Calculated properties

* rutile TiO2 with 1 Nd for Ti and 1 Ta for Ti in 16 formula units, lowest arrangement found, stress-free, space group Cm, the ideal rutile cell's axes a ≤ b: LDA (remark: not checked against measurements; the rutile cell is partly reconstructed; the rutile cell can't hold a distortion that may lower it; undoped rutile TiO2 comes out much too soft; includes local shifts around the defects) average polar displacement of Ti along a 0.007 angstrom, average polar displacement of Ti along b 0.007 angstrom, mean polar displacement Δ_Ti along c 0.037 angstrom
* PbZrO3 in Pbam, substitutional Ag impurity at the Zr site: r²SCAN (remark: this charge state isn't settled) nearest-neighbour distance dNN of Ag (neighbour: O), charge -1 2.04 angstrom, off-center distance of the Ag dopant, charge state -1 0.06 angstrom
* the gas-phase dissociative ionization e⁻ + LaEt2(OH) → LaEt(OH) + C2H5⁺ + 2 e⁻: PBE0-D3(BJ)//ωB97X-D3(BJ) (remark: not checked against measurements) minimum energy thermochemically required for the reaction at 0 K 10.60 eV
* bare Si(100), with buckled dimers (p(2×2)), one impact of a neutral 50 eV Kr atom, incident along the normal, aimed at a point 0.1 Å from the highest Si atom, on a line that passes 0.10 Å from Si at the top and 1.82 Å from Si 1.4 Å below the top, slab at 0 K, depths below the host's highest atom, negative above it: r2SCAN molecular dynamics (remark: one trajectory, not a mean) ΔE_pot at 1.2 fs 0.01 eV, ΔE_pot at 7.3 fs 0.20 eV, ΔE_pot at 13.4 fs 1.10 eV, ΔE_pot at 19.5 fs 3.60 eV, ΔE_pot at 26.2 fs 11.79 eV, ΔE_pot at 27.6 fs 11.98 eV
* individual gold atom adsorbed on the (111) surface of iridium under an equibiaxial compressive strain of 3%: GGA-PBEsol (remark: not checked against measurements) hopping barrier along the easiest diffusion direction 0.153 eV
* gas-phase dissociative electron attachment e⁻ + Hf(SiCl3)(NMe2)3 → Hf(NMe2)3⁻ + SiCl3: B2GP-PLYP-D3(BJ)//ωB97X-D3(BJ) (remark: not checked against measurements) minimum energy thermochemically required for the reaction at 0 K 3.49 eV
* SiC in F-43m, interstitial H at the Si core of the 30° Shockley partial, Burgers vector 1/6⟨112⟩, line along ⟨110⟩, glide plane (111), core structure: glide set, with its core atoms paired along the line, one defect per 12.3 Å of line: HSE06 on r2SCAN geometries (remark: not checked against measurements) most stable charge state at the dislocation core with the Fermi level at mid-gap 1 e, most stable charge state in the bulk with the Fermi level at mid-gap 1 e, (+1/-1) transition level above the bulk valence band maximum for the defect in bulk material 1.75 eV
* amorphous 3:1:1 indium-gallium-zinc oxide, In atom (bonded to 6 O at 2.10 to 2.34 Å), defect-free, quenched sample 6: r2SCAN with semicore states (remark: such values missed their lab check, which had only other elements; a learned potential made the glass) ¹¹⁵In nuclear quadrupole coupling constant (C_Q) 189 MHz
* hydrogen diffusion along the (11-21)[1-100] symmetric tilt grain boundary in hexagonal close-packed ruthenium: r²SCAN (remark: this method missed its lab check) diffusion barrier of interstitial H along [1-100] 0.48 eV, diffusion barrier of interstitial H along [11-2-6] 0.48 eV
* alpha-Al2O3 in R-3c, Ga on Al's site next to a vacancy of O, charge -2: r²SCAN (remark: such values missed their lab check, which had only other elements) initial-state Al 2p core-level shift ΔEB with respect to the perfect crystal for the atom at 3.9 Å from the defect centre -1.21 eV
* MoO2Cl2(a) → MoO2Cl(a) + Cl(a) on Si-terminated Mo3Si(110) predosed to a coverage of 14.8 H atoms/nm², 1.35 nm² cell: harmonic transition-state theory on r2SCAN+rVV10//rev-vdW-DF2 (remark: the same calculation in rev-vdW-DF2 missed its lab check on clean surfaces' barriers; the layer rearranges into a higher form than its reference, and a lower one may exist; may be too fast, as any rise to the separated fragments isn't counted) decadic logarithm of the reactive sticking coefficient at 300 °C in the absence of blocking by the layer 0.0
* rutile GeO2 in P42/mnm, Fe on Ge's site, net spin 2 μB at charge 0 and 3 μB at charge -1, in a metastable form at charge -1: HISS + one-dimensional multiphonon theory with HSE06 coupling (remark: a lower electronic state was found; other routes probably dominate; such values missed their lab check badly, and real capture can be far faster) hole capture cross section by direct multiphonon emission at 300 K for the defect in charge state -1 4.7e-21 cm²
* HfB2 in P6/mmm, substitutional Al impurity at the Hf site, rich limits set by the pure elements or spontaneous vacancies, ignoring other compounds: PBEsol on r2SCAN geometries (remark: not checked against measurements; may not be converged with the cell's size) solution energy of Al under Hf-rich conditions, relative to bulk Al 3.58 eV, solution energy of Al under B-rich conditions, relative to bulk Al 0.34 eV
* RuTi in Pm-3m, vacancy-assisted Mg migration, on Ti's site, paired with a vacancy of Ti, rich limits set by the pure elements or spontaneous vacancies, ignoring other compounds: optB86b-vdW on r2SCAN geometries (remark: the same calculation in r2SCAN missed its lab check; may not be converged with the cell's size; an upper bound; diffusion in real samples may be far faster) activation energy of diffusion with equilibrium vacancies, Ru-rich 4.83 eV, activation energy of diffusion with equilibrium vacancies, Ti-rich 6.36 eV
* the reaction Rh(C2H4)2(acac)* → Rh(C2H4)2* + acac* on Rh(211) precovered with 7.9 O per nm², 1.78 nm² cell, acac: acetylacetonate: harmonic transition-state theory on RPBE//rev-vdW-DF2 (remark: the surface itself rearranges; the barrier may be too high, as the path starts above the reactants' lowest state; the saddle has no imaginary mode on a rigid slab; the layer rearranges into a higher form than its reference, and a lower one may exist; DFT didn't follow the whole path; may be too fast, as any rise to the separated fragments isn't counted; the reactant is unbound in this method, so this means little) decadic logarithm of the forward rate coefficient in s⁻¹ at 200 °C -13.9, decadic logarithm of the forward rate coefficient in s⁻¹ at 300 °C -9.2, decadic logarithm of the forward rate coefficient in s⁻¹ at 400 °C -5.9
* amorphous Al2O3 on an amorphous InGaZn4O7 substrate, O atom (bonded to 1 H at 0.97 Å and 2 Al at 1.87 to 1.88 Å; bonded to the added H; 2.7 Å into the amorphous Al2O3 from the interface) at an O vacancy with added 2 H (charge +4; 1.6 Å into the amorphous Al2O3 from the interface) in a stack: HSE06 ΔSCF (remark: atoms' shifts narrowly missed their lab check; one small model of the interface; includes a wider rearrangement of the stack; atoms move off their sites; the passivant doesn't stay bonded at the defect) O 1s chemical shift from the average binding energy in the bulk-like region of the amorphous Al2O3 in the absence of the defect 2.53 eV
* gas-phase ion-pair formation e⁻ + Mo(acac) → Mo⁺ + acac⁻ + e⁻, acac: acetylacetonato: CCSD(T)//ωB97X-D3(BJ) (remark: not checked against measurements; a ground state's spin is unsure) minimum energy thermochemically required for the reaction at 0 K 7.48 eV
* amorphous In-Zn oxide (In:Zn = 1:5), In atom (bonded to 5 O; 3.65 Å from the defect) at an O vacancy holding two H (charge +2; as one H on metal and a hydroxyl; the missing O was bonded to 2 In and 2 Zn; nearest metals Zn at 1.8 Å, In at 2.4 Å, In at 2.4 Å, Zn at 2.8 Å and Zn at 3.6 Å): r²SCAN (remark: not checked against measurements; a learned potential made the glass; without the cell's charged background, about 0.2 eV higher per unit of positive charge; with the core hole its sign may differ) initial-state contribution to the In 1s binding energy shift from the average over In atoms in the defect-free film 0.23 eV, defect-induced initial-state shift in the In 1s binding energy of the same atom -0.03 eV
* HfO2 in Pca21, F on O's site next to Y on Hf's site, charge +1, spin 1/2, on the O site with 3 Hf at a mean 2.10 Å, about C1 symmetry, nucleus: O with 3 Hf at 2.09 to 2.17 Å, 2.7 Å from the atom with the most spin: HSE (remark: the electron may be partly the host's own) l = 1 component of the spin population in the atom's PAW sphere 0.038 electrons
* pristine Cu(111), Al atom (in C4H10AlO; bonded to O and C, and to 3 Cu of the surface) of the adsorbed product of the step AlMe2(OiPr) → AlMe(OiPr)* + Me*, coverage 1.14 per nm²: RPBE ΔSCF on r2SCAN+rVV10 geometries (remark: not checked against measurements; the product may have lower forms) core-level Al 2p3/2 binding-energy shift (relative to Al bonded to O and 2 C in gaseous AlMe2(OiPr), after adding the adsorbate-free surface's work function) -1.85 eV
* HfSiO4 in I4_1/amd, substitutional Mn impurity at the Hf site, charge -1, spin 2, about C2v symmetry, nucleus: Si with 4 O at 1.61 to 1.63 Å, 2.85 Å from the atom with the most spin: HSE (remark: the isotropic part lacks core polarization) ²⁹Si isotropic hyperfine coupling constant 0.32 MHz, ²⁹Si anisotropic HFCC A_aniso (A∥ = A_iso + 2A_aniso) -0.62 MHz
* Al2O3 on GaN(0001), Al atom (bonded to 4 O at 1.74 to 1.80 Å; 2.5 Å from the defect's centre; 1.6 Å into the amorphous Al2O3 from the interface at the N face (000-1) of GaN) at an N vacancy (charge +3; 0.9 Å into the GaN from the interface at the N face (000-1) of GaN) in a stack: HSE06 ΔSCF (remark: atoms' shifts narrowly missed their lab check; one small model of the interface; the glass has partly ordered; the frozen core made Al's shifts 12% off in test molecules) Al 2p chemical shift from the average binding energy in the bulk-like region of the amorphous Al2O3 in the absence of the defect 1.55 eV
* fluorinated rutile SnO2(110), with 4.7 terminal F and 4.7 bridging F per nm², recoil ejection of O from the surface, kick along the outward normal to the O atom, which has 3 O-Sn bonds to the surface and lies 2.02 Å below the highest atom, 1.29 nm² cell at 0 K, one trajectory after a recoil of 9.171 eV: r2SCAN molecular dynamics ΔE_pot at 71.14 fs 7.72 eV
* H-containing amorphous SiBCN (8 at.% H, simulated as Si28B24N54C8H10), reaction B-N + CH3OH → B-OCH3 + H-N of one molecule with one B-N bond, at one 1.45 Å bond picked for a low transition state, with the attacked B bonded to 3 N, and the leaving N to 1 H and 2 B at angles of 104° and 118° to the bond, in the product: r2SCAN+rVV10 (remark: the glass is a bond-switching model; the attacked bond doesn't fully break) Bader charge on B at the site of attack 2.32 e, net atomic charge of the leaving N from Bader analysis -1.72 e, Bader charge on the O atom of the molecule -1.37 e, Bader charge of the transferred hydrogen 0.48 e
* polar orthorhombic Hf0.5Zr0.5O2(111) thin film (space group Pca2_1) with iridium (111) top and bottom electrodes shorted together, 6 cation planes thick, ordered alloy, fcc Ir strained to fit the film, abrupt single-domain model, polarization counted from cubic fluorite, with 1/2 O removed and 1/2 F added for each outermost cation at its top interface, polarized toward the top interface: TASK on r2SCAN+rVV10 geometries (remark: the same calculation in HSE06 missed its lab check) EC − EF at the interface that the polarisation points away from 2.50 eV, electron SBH at the interface on the head side of the polarization vector 2.46 eV, hole barrier height for polarization directed away from the interface 2.79 eV, hole barrier Φh at the interface with positive bound polarization charge 2.83 eV
* the reaction AlH3F* + ZrF3* → ZrHF3* + AlH2F* on Al-terminated D023-ZrAl3(110): harmonic transition-state theory on optB88-vdW//rev-vdW-DF2 (remark: the same calculation in rev-vdW-DF2 missed its lab check on barriers) common logarithm of the rate constant of the forward reaction in s⁻¹ per site, at 200 °C and unit coverages 10.3, common logarithm of the rate constant of the forward reaction in s⁻¹ per site, at 300 °C and unit coverages 10.8, common logarithm of the rate constant of the forward reaction in s⁻¹ per site, at 400 °C and unit coverages 11.2, lg(k_rev/s⁻¹) at 300 °C, site-normalised, unit coverages 4.1
* a 2-atom Ni cluster on α-cristobalite SiO2(101) with 2.4 OSiMe3 and 2.4 OH per nm², lowest form found, unreacted with the surface: GGA-PBEsol (remark: the same calculation in r2SCAN+rVV10 missed its lab check; may include a change of the surface itself; an atom lies within the surface; rests on an intact structure that is metastable against reacting with the surface) −E_form per atom of the adsorbed cluster, relative to isolated adatoms (positive = stable) -0.15 eV, detachment energy of one atom to an isolated adatom -0.30 eV
* HfZrO4 in Pc, defect pair of a substitutional C impurity at the O site and a substitutional Y impurity at the Zr site, polar orthorhombic phase, Hf and Zr in alternate (001) planes, charge +2, at a 4-fold site of O, C1 symmetry, local vibrational mode: the 2nd highest of 2, an asymmetric O-C-O stretch: r²SCAN kinetic energy distribution (KED) fraction for the C atom in the defect 0.65, KE(O)/KE(mode) for O at 1.39 Å from defect C (higher ratio of 2 such atoms) 0.16, fraction of the mode's kinetic energy on an O atom 1.39 Å from the defect's C (smaller fraction of 2 such atoms) 0.16
* the aqueous cleavage of the Si-N bond of Si(NHSiH3)(OH)2-NHSiH3 (a cluster model of silicon nitride) by HF2⁻, 3 further explicit waters, etchant at 1 mol/L, associative path: B3LYP-D4/C-PCM (remark: this method missed its lab check; ωB97M-V's Si-N barriers are far below those from measured etch rates) rise in G at 25 °C evaluated between the same two points as the ωB97M-V barrier 68.0 kJ mol⁻¹
* six-coordinate site of α-AlF3(01-12), ligand transfer F* + HCOOH → HCOO* + HF, which hands HCOO to a top Al atom (originally bonded to 6 F), 1.92 nm² cell: r2SCAN+rVV10 final-state O-Al distance between the intended bonding atoms 3.29 angstrom
* indium gallium oxide (amorphous, 3 In per 1 Ga), O atom (bonded to 3 In; 3.95 Å from the defect) at interstitial H (charge -1; as a hydroxyl; nearest metals In at 2.4 Å, In at 2.6 Å, In at 2.8 Å, In at 2.8 Å and In at 3.5 Å): HSE06 on r2SCAN geometries (remark: such values missed their lab check; a learned potential made the glass; it may ionize in a larger cell; metals trap two of the electrons, and in HSE06 such forms are almost never as stable as charge +1; includes a lasting rearrangement of the glass) oxygen-17 quadrupolar coupling C_Q 4.22 MHz
* InGaZnO4 (amorphous, quench rate = 3 K/ps), Zn atom (bonded to 5 O; 3.57 Å from the defect) at interstitial H (charge +1; as a hydroxyl; nearest metals Ga at 2.4 Å, Zn at 2.5 Å, In at 2.9 Å, Zn at 3.0 Å and Ga at 3.3 Å): r²SCAN (remark: not checked against measurements; a learned potential made the glass; without the cell's charged background, about 0.2 eV higher per unit of positive charge; with the core hole its sign may differ) initial-state contribution to the Zn 1s binding energy shift from the average over Zn atoms in the defect-free film -0.11 eV, defect-induced initial-state shift in the Zn 1s binding energy of the same atom 0.01 eV